DFT results

Within DFT (PBEsol), an atomic S adsorbate on the (0001)-oriented surface of Ru (P63/mmc, no. 194) (unreconstructed vicinal (01-19), alternating A and B steps, mean terrace width 10.5 Å, S in the fcc hollow at the A step (close-packed, square microfacet), one per 8.1 Å of step, bonded to 1 step-foot and 2 terrace Ru) is found to have a height above the unrelaxed step edge of -0.39 Å, an offset from the unrelaxed step edge towards the lower terrace of 3.15 Å and a shortest S-Ru distance of 2.31 Å.